{"formula": "amorphous form of Ga₂O₃", "case": "Ga atom (with a share of the trapped electrons; neighbours O at 1.82, 1.92 and 1.95 Å; nearest metal Ga at 2.33 Å; 3.89 Å from the defect) at interstitial H (charge -1; as a hydroxyl; nearest metals Ga at 2.5 Å, Ga at 2.5 Å, Ga at 2.8 Å, Ga at 2.9 Å and Ga at 3.1 Å)", "xc": "HSE06 ΔSCF on r²SCAN geometries", "remark": "not checked against measurements; a learned potential made the glass; metals trap two of the electrons; without the cell's charged background, about 0.2 eV higher per unit of positive charge", "Ga 2p core-level binding energy shift relative to the Ga average in the defect-free film [eV]": -0.65}